Compound & Space group & Theory & Width of the Fermi-level window between the doping limits [eV] \\
\hline
ordered Hg$_{0.25}$Zn$_{0.75}$S & I$\bar{4}$2m, no. 121 & derived from HSE06, and from the study of doping limits (r²SCAN+rVV10, against HSE06's band edges) & 2.34 \\
Mg4Te3Se & Pmm2 & derived from HSE06, and from the study of doping limits (r²SCAN+rVV10, against HSE06's band edges) & 3.06 \\
ordered W$_{0.875}$Mo$_{0.125}$Se$_2$ & P$\bar{6}$m2, no. 187 & derived from HSE06, and from the study of doping limits (r²SCAN+rVV10, against HSE06's band edges) & 4.15 \\
SnIn$_5$Sb$_3$Te & P1, no. 1 & derived from HSE06, and from the study of doping limits (r²SCAN+rVV10, against HSE06's band edges) & 0.29 \\
CsLaZnTe3 & Cmcm & derived from HSE06, and from the study of doping limits (r²SCAN+rVV10, against HSE06's band edges) & 1.85 \\
epsilon-V$_4$Ag$_2$O$_{11}$ & C2/m, no. 12 & derived from HSE06, and from the study of doping limits (r²SCAN, against HSE06's band edges) & 1.37 \\
InRb$_2$Ge$_4$As$_7$ & Cm, no. 8 & derived from HSE06, and from the study of doping limits (r²SCAN, against HSE06's band edges) & 0.24 \\
KGe$_2$N$_3$ & Cmc2$_1$, no. 36 & derived from HSE06+D3, and from the study of doping limits (r²SCAN, against HSE06's band edges) & 2.72 \\
Ga$_3$Ca$_3$N$_5$ & P$\bar{1}$, no. 2 & derived from HSE06, and from the study of doping limits (r²SCAN, against HSE06's band edges) & 1.82 \\
ZnInAsTe & Pmn21 & derived from HSE06, and from the study of doping limits (r²SCAN+rVV10, against HSE06's band edges) & 1.08 \\
ZrSi$_2$O$_6$ & C2/c, no. 15 & derived from HSE06, and from the study of doping limits (r²SCAN, against HSE06's band edges) & 5.45 \\
ordered CdTe$_{0.25}$Se$_{0.25}$S$_{0.5}$ & I$\bar{4}$2m, no. 121 & derived from HSE06, and from the study of doping limits (r²SCAN+rVV10, against HSE06's band edges) & 2.39 \\
double perovskite MgLa$_2$GeO$_6$ & - & derived from HSE06, and from the study of doping limits (r²SCAN, against HSE06's band edges) & 2.67 \\
chalcopyrite SnMgAs$_2$ & - & derived from HSE06, and from the study of doping limits (r²SCAN, against HSE06's band edges) & 1.21 \\
InY$_3$O$_6$ & Ia$\bar{3}$, no. 206 & derived from HSE06, and from the study of doping limits (r²SCAN, against HSE06's band edges) & 3.18 \\
ZrGe$_2$O$_6$ & P$\bar{3}$1m, no. 162 & derived from HSE06, and from the study of doping limits (r²SCAN, against HSE06's band edges) & 3.01 \\